## AuPO4 in C2/c, (110)-oriented surface, terminated by a half layer of Au, with 2 O beneath
r2SCAN meta-GGA results
E_surf: 1.11 J/m²

## Ba2LaSbO6 in R-3, Ba vacancy, in the growth that favours it most
r2SCAN with HSE06 band edges results
remark: further charges may be stable
E_form (EF at midgap): -0.36 eV

## Ba2ZrTaO6 in Fm-3m, (100)-oriented surface, terminated by a half layer of Ba2O2, with ZrTaO4 beneath
r2SCAN meta-GGA results
workfunction: 2.01 eV

## CaCo2Ga3 in Cmcm, (110)-oriented surface, terminated by a half layer of Ga, with a half layer of Ga and Ca beneath
r2SCAN meta-GGA results
Ga surface-atom displacement along the outward normal, referenced to the slab center: -0.12 Å